Within PBEsol on r²SCAN+rVV10 geometries, a t-Hf0.5Zr0.5O2 (101) slab in vacuum (P42/nmc, 6 cation layers) (indexed on a 3.6 × 3.6 × 5.2 Å cell, Hf and Zr in alternate planes, 1×2 cell, bare, doped with 1 Si for Hf per 90 Å² cell, dopants in the middle layers) (remark: not checked against measurements) is found to have an energy to dissolve Si, consuming low cristobalite and producing monoclinic HfO2 of 0.655 eV per Si.